the gas-phase dissociative ionization e⁻ + SO3 → SO2 + O⁺ + 2 e⁻
functional: r²SCAN-D4//ωB97X-D3(BJ)
remark: not checked against measurements
thermochemical reaction threshold ΔE(0 K): 17.42 eV

YRhIn intermetallic in P-62m
functional: r²SCAN
lattice parameter along the a axis: 7.496 Å
c-axis length: 3.909 Å

gas-phase reaction Al(iPr-amd)Cl2 → AlHCl2 + CH3CH(CH3)NC(CH3)NC(CH3)CH3, iPr-amd: N,N'-diisopropylacetamidinate
functional: r²SCAN+rVV10//PBE0-D3(BJ)
remark: the same calculation in ωB97M-V missed its lab check on main-group barriers; the saddle lies below the separated products; a bond opens before this saddle, over an unknown barrier
ΔH‡(298 K), single step: 170.6 kJ mol⁻¹

N dangling bond (backed by three Ga) near the interface of HfO2 on GaN(0001), 1.2 Å from the HfO2/N-face GaN(000-1) interface (interface 2), on the GaN side
functional: TASK
remark: one site in one model; the same calculation in HSE06 failed its lab check on Si and SiC
ε(0/-1) − E_VBM, GaN: 0.17 eV

non-crystalline InGaZnO4, Ga atom (bonded to 4 O; 2.63 Å from the defect) at an O vacancy (charge +2; the missing O was bonded to 2 Ga and 1 Zn; nearest metals Ga at 2.1 Å, Zn at 2.2 Å, Ga at 2.6 Å, Zn at 3.0 Å and In at 3.2 Å)
functional: r²SCAN
remark: not checked against measurements; a learned potential made the glass; without the cell's charged background, about 0.2 eV higher per unit of positive charge; with the core hole its sign may differ
ΔEB(Ga 1s, initial state) with respect to the pristine-film Ga average: 0.58 eV
defect-induced initial-state shift in the Ga 1s binding energy of the same atom: 0.61 eV

amorphous gallium zinc oxide with an atomic Ga:Zn ratio of 1:2, Zn atom (bonded to 4 O; 2.72 Å from the defect) at interstitial H (charge +1; as a hydroxyl; nearest metals Ga at 2.4 Å, Zn at 2.4 Å, Zn at 2.4 Å, Zn at 2.7 Å and Zn at 2.9 Å)
functional: HSE06 on r²SCAN geometries
remark: such values missed their lab check; a learned potential made the glass; includes a lasting rearrangement of the glass
C_Q (e²qQ/h) of ⁶⁷Zn: 31.4 MHz

thermal ALD of RuSi on Ru/Si-terminated CsCl-type RuSi(110) from Ru(dmbd)(CO)3, then Si2H6, doses: 10 Pa for 2 s then 100 Pa for 10 s, with 5 s purges, dmbd: 2,3-dimethylbutadiene
functional: a mean-field microkinetic model on optB88-vdW//rev-vdW-DF2 (worse than guessing on published processes)
remark: this model missed its lab check; growth from the precursor alone may be false; the model has no sink for the precursor's carbon, so any that stays limits growth; no growth of RuSi, with solid SiC favoured; that may be false, as this functional puts deposition too far uphill
net GPC (Ru, 100 °C): 0.00 atoms/nm²
net GPC (Si, 100 °C): 0.00 atoms/nm²

SiI2N(C(CH3)(NCH3))(CH3) adsorbed on Ni/Si-terminated NiSi(111)
functional: optB88-vdW//rev-vdW-DF2
remark: the same calculation in rev-vdW-DF2 missed its lab check; some starts fell apart, so it may be short-lived
E_form relative to CH4, NH3, SiH4, HI and H2 gases: -0.23 eV

sphalerite-type GaN with Zn and Zr occupying 16.7% and 16.7% of the cation sublattice, respectively, zero stress, one Ga32Zn8Zr8N48 special quasirandom structure (SQS)
functional: LDA
remark: not checked against measurements; sensitive to the k-mesh or electronic state
ΔE relative to wurtzite: 10.8 meV per formula unit

clean CoSi2(111) surface with Si–Co–Si trilayer termination, surface Si atom (bonded to 3 Co and 2 Si, and to Cl of the adsorbate; level with the adsorbate-free surface's top heavy atom) beside reacted GeCl4 (split into Cl3Ge (on Co and Si) and Cl (on Co and Si)), adsorbate coverage of 0.91 per nm²
functional: r²SCAN ΔSCF on r²SCAN+rVV10 geometries
remark: its lab check passed, but had no case like this; other products may be lower
BE(Si 2p3/2) relative to the Fermi edge with single-line experimental calibration: 99.75 eV
ΔEB(Si 2p3/2) relative to the substrate line: 0.36 eV
initial-state Si 2p3/2 chemical shift referenced to the substrate signal: 0.41 eV
final-state term of ΔEB(Si 2p3/2) relative to the substrate peak: -0.05 eV

α-GaN, N_{Ga}, charge -1, spin 1/2, about Cs symmetry, nucleus: Ga with 4 N at 1.92 to 1.99 Å, 2.75 Å from the atom with the most spin, mean of 2 alike
functional: PBEsol on HSE06 geometries
remark: the isotropic part lacks core polarization
A_iso(⁶⁹Ga): 201 MHz
axial hyperfine coupling constant b of ⁶⁹Ga (with A∥ = a + 2b): 10.3 MHz

monoclinic HfO2 in P21/c, C on O's site next to interstitial H, on the O site with 4 Hf neighbours at a mean 2.20 Å, net spin 1 μB at charge 0 and 0 μB at charge -1, in a metastable form at charge 0
functional: r²SCAN
remark: one charge is never the lowest (negative U); such barriers missed their lab check, and real ones can be far lower
classical electron trapping barrier from configuration-coordinate potential energy curves, defect charge 0 before capture: 0.69 eV
Marcus electron-capture barrier, q = 0: 0.73 eV

Hf(OEt)4 adsorbed on Si0.5Ge0.5(100)-(2×1), with one H on each dimer atom, coverage 0.41 per nm², reacted: its Hf on 1 Ge, 1 of its O on 1 Si, inserted into a surface bond, and in the surface 1 Ge-Si bond opened
functional: r²SCAN+rVV10
remark: not checked against measurements; one random arrangement of the alloy; counts from the monomer, though the vapour can be largely dimers; other products may be lower
adsorption energy of the reacted state relative to the gas-phase molecule (negative if exothermic): -0.84 eV

NH3 on NH2/OH/NH-terminated amorphous Si2N2O (1.7/3.4/3.4 groups per nm²), molecular adsorption, coverage 0.85 nm⁻²
functional: RPBE-D3//r²SCAN+rVV10
remark: not checked against measurements; one small patch, and a learned potential made the glass; the surface is metastable, as it has a lower form
adsorption energy E_ads (negative = exothermic): -0.67 eV

gaseous ScH(NHMe)2⁺, doublet, rearranged, cation of: hydridobis(methylamido)scandium
functional: ωB97X-D3(BJ)
ZPE correction: 3.269 eV

amorphous indium gallium oxide with an atomic In:Ga ratio of 1:5, Ga atom (neighbours O at 1.81, 1.84, 2.01 and 2.04 Å; nearest metal Ga at 2.82 Å; 3.49 Å from the defect) at an O vacancy (charge +1; the missing O was bonded to 3 Ga; nearest metals Ga at 1.5 Å, Ga at 1.9 Å, Ga at 2.1 Å, Ga at 3.2 Å and Ga at 3.5 Å)
functional: HSE06 on r²SCAN geometries
remark: a learned potential made the glass; this form is never the stable one in HSE06
integrated s spin density within the atom's PAW sphere: 0.005 electrons
p-orbital spin population in the atom's PAW sphere: 0.007 electrons
local d spin magnetization in the PAW sphere: 0.002 electrons

Si(100)(2×1) with two F atoms per dimer (one on each Si), etch step (*Si)2(*SiF)CF + F2(g) → (*Si)2CF2 + *SiF2 (F2 breaking the C-Si dimer bond; C in place of the reacting Si atom), 1.18 nm² supercell
functional: HSE06-D3(BJ)//r²SCAN+rVV10
remark: its k-points omit Γ, so the gap may be too wide
calculated thin-slab bandgap (before the etch step, surface states included): 1.84 eV
pre-reaction highest occupied energy level of the slab with respect to vacuum: -7.12 eV
LUMO level of the slab before the etch step (E_vac = 0): -5.28 eV
calculated thin-slab E_gap incl. surface states after reaction and desorption of any volatile product: 1.92 eV
highest occupied eigenvalue of the reacted slab, referenced to the vacuum level, with no gas-phase products present: -7.16 eV
vacuum-aligned lowest unoccupied level of the product slab, free of gaseous products: -5.25 eV

Sn segregated at the Σ7 (21-30)[0001] symmetric tilt grain boundary in hcp Ru, solute coverage of one atom per 0.61 nm²
functional: r²SCAN
remark: only its sign was checked against measurements; the host has moments that may be an artifact
Rice-Wang strengthening energy per solute atom (positive = strengthening, negative = embrittling), solute left at its as-cleaved site: -0.78 eV
change in ideal work of separation per area, solute remaining where cleavage leaves it: -0.20 J/m^2

Sn-O cleavage by aqueous acetic acid in a Sn(OH)3-OSn(OH)3 cluster representing SnO2, extra explicit waters: 3, etchant: 1 M, path: new group binds to the metal first
functional: ωB97M-V/C-PCM//B3LYP-D4
remark: this method missed its lab check; the metal has fewer neighbors than in many solids, so may react far more easily than its film; the metal may hold too few waters; ωB97M-V's barriers on metals are below measured ones; forms with a further bridge, which can be much lower, were left out
ΔG‡(25 °C, largest rise from reactants or any earlier minimum): 51.5 kJ mol⁻¹
log10 of the per-bond transition state theory rate in s⁻¹ at 25 °C in 1 M etchant: 3.8

amorphous multicomponent oxide with In, Ga and Zn cations in a mole ratio of 2:1:1, O atom (neighbours Zn at 1.90 Å (which has 4 O), Zn at 1.96 Å (4 O), In at 2.15 Å (5 O), In at 2.51 Å (6 O); 2.7 Å from the defect) at an O vacancy holding one H (charge +1; as H on metal; the missing O was bonded to 3 In and 1 Zn; nearest metals In at 1.9 Å, In at 2.5 Å, Zn at 2.6 Å, In at 2.7 Å and In at 3.3 Å)
functional: r²SCAN
remark: such values missed their lab check; a learned potential made the glass; includes a lasting rearrangement of the glass
¹⁷O quadrupole coupling constant (C_Q): -1.29 MHz
quadrupolar asymmetry: 0.30

amorphous In-Ga oxide (In:Ga = 1:2), O atom (bonded to 2 In and 2 Ga; 2.70 Å from the defect) at interstitial H (charge +1; as a hydroxyl; nearest metals Ga at 2.4 Å, In at 2.5 Å, Ga at 2.6 Å, In at 2.7 Å and Ga at 2.8 Å)
functional: LAK on r²SCAN geometries
remark: such values missed their lab check; a learned potential made the glass
¹⁷O quadrupole coupling constant (C_Q): -2.58 MHz

wurtzite ZnO in P63mc, Co on Zn's site, charge +1, spin 2, about Cs symmetry, nucleus: O with 1 Co at 1.89 Å and 3 Zn at 2.02 to 2.03 Å, 1.89 Å from the atom with the most spin, mean of 3 alike
functional: HSE06
smallest-magnitude principal value of the ¹⁷O hyperfine tensor: -8.81 MHz
¹⁷O HFC principal value Aii (second largest in magnitude): -13.4 MHz
largest-magnitude principal value of the ¹⁷O hyperfine tensor: -22.2 MHz
core-polarization contribution to the ¹⁷O isotropic hyperfine coupling constant: 6.63 MHz

AlN in the wurtzite structure with 25% Mg and 25% Zr cation substitution and sequential dopant filling of adjacent basal planes, unstrained Al24Mg12Zr12N48 supercell
functional: r²SCAN
remark: not checked against measurements
unit-cell edge length a: 3.278 Å
unit-cell parameter c: 5.262 Å

the reaction SiH3N(CH3)2* → SiH2N(CH3)2* + H* on Mo(321)
functional: rev-vdW-DF2
remark: this method missed its lab check; it probably has a faster way to split
transition-state energy relative to the adsorbed reactant: 0.04 eV
saddle-point energy with respect to the gaseous reactant: -2.94 eV